First-principles data

the reactant complex of the gas-phase ligand exchange CoCl2 + SiH2Cl2 → CoHCl + SiHCl3, quartet / ωB97X-D3(BJ) / Si-Cl distance (bond that the reaction forms) 3.21 Å / Si-Cl Mayer bond order (bond that the reaction forms) 0.10
gaseous SiCl3(hmds), name: (bis(trimethylsilyl)amino)trichlorosilane / ωB97X-D3(BJ) / Si-Cl distance (center to ligand) 2.040 Å / Si-N distance (center to ligand) 1.682 Å / smallest Cl-Si-Cl angle (at the central atom) 105 degrees / largest Cl-Si-Cl angle (at the central atom) 107 degrees / smallest Cl-Si-N angle (at the central atom) 112 degrees / largest Cl-Si-N angle (at the central atom) 114 degrees
the transition state of the gas-phase ligand exchange NiCl2 + SiH(CH3)3 → NiHCl + SiCl(CH3)3, triplet path / ωB97X-D3(BJ) / Si-Cl distance (forming bond) 2.47 Å / Si-Cl Mayer bond order (forming bond) 0.48
vapor-phase GeH2 insertion into a bond of SiCl(CH3)3 producing CH3Si(CH3)2GeH2Cl / ωB97X-D3(BJ) / Si-Cl distance (broken bond, in the product) 3.60 Å / Si-Cl Mayer bond order (broken bond, in the product) 0.03 / Si-Ge distance (new bond in the product) 2.37 Å / Si-Ge Mayer bond order (new bond in the product) 0.90 / Ge-Cl distance (new bond in the product) 2.18 Å / Ge-Cl Mayer bond order (new bond in the product) 0.95
reactant complex of the gas-phase addition W((CH3)3CN)2(N(CH3)2)2 + SiH2Cl2 → W(SiH2ClNC(CH3)3)((CH3)3CN)(N(CH3)2)2Cl, calculated as a singlet / ωB97X-D3(BJ) / Si-Cl distance (bond that the reaction breaks) 2.12 Å / Si-Cl Mayer bond order (bond that the reaction breaks) 0.92 / W-Cl distance (bond that the reaction forms) 2.95 Å / W-Cl Mayer bond order (bond that the reaction forms) 0.24 / Si-N distance (bond that the reaction forms) 3.52 Å / Si-N Mayer bond order (bond that the reaction forms) 0.00
the gas-phase oxidative addition Ir(hfac)(CO) + SiH2Cl2 → Ir(SiH2Cl)(hfac)Cl(CO), hfac: hexafluoroacetylacetonate / ωB97X-D3(BJ) / Si-Cl distance (broken bond, in the product) 2.99 Å / Si-Cl Mayer bond order (broken bond, in the product) 0.15 / Ir-Si distance (new bond in the product) 2.30 Å / Ir-Si Mayer bond order (new bond in the product) 0.99 / Ir-Cl distance (new bond in the product) 2.30 Å / Ir-Cl Mayer bond order (new bond in the product) 0.85
reactant complex (RC) for the ligand-exchange reaction NbH2Cl3 + SiH4 → NbH3Cl2 + SiH3Cl in the gas phase, calculated as a singlet / ωB97X-D3(BJ) / Si-Cl distance (bond that the reaction forms) 3.21 Å / Si-Cl Mayer bond order (bond that the reaction forms) 0.05